rhombohedral ordered Al$_{0.6}$Ga$_{0.4}$P$_{0.2}$As$_{0.8}$ (space group R3m) by PET-OMat-S (machine-learned potential) → lowest optical phonon at the zone centre (negative if imaginary) 48.19 cm⁻¹
rhombohedral ordered Cd$_{0.5}$Zn$_{0.5}$Se$_{0.5}$Te$_{0.5}$ (space group R3m), -3.6% (10-10) biaxial strain by PET-OMat-S (machine-learned potential) → lowest optical phonon at the zone centre (negative if imaginary) 32.27 cm⁻¹
Ag2S (space group Cmcm), -1.5% biaxial strain in the (001) plane, other dimensions held by MACE-MPA-0 (machine-learned potential) (remark: doubtful: it relaxed to a cell whose proportions differ from the given one's by over 8%) → lowest optical phonon at the zone centre (negative if imaginary) 41.71 cm⁻¹
trigonal Al3 As1 P2 (space group P3m1), -1.6% (0001) biaxial strain by DFT-PBEsol → lowest optical phonon at the zone centre (negative if imaginary) 72.49 cm⁻¹, mean electronic relative permittivity 8.669